First-principles data

hybrid DFT (HSE06) predicts that the (100) surface of TaCo5 in Cmmm (7.1 Å film) has a computed bandgap energy of 0.0 eV.